First-principles data

Compound	Space group	Method	DOS within ~0.2 eV of E_F [states/eV per atom]
Hf5Se4	I4/m	r2SCAN	0.423